Simulation summary

RhNiAl₂(1 1 0) surface (#225), 12.4 Å thick layer by HSE03+SOC -> electronic density of states near the Fermi level (within about 0.2 eV) 0.400 states/eV per atom